B1 Ga4 Sb5 (space group Imm2) (fixed Al$_4$BSb$_5$ cell) was studied in HSE06, where its calculated energy band gap equals 0.56 eV.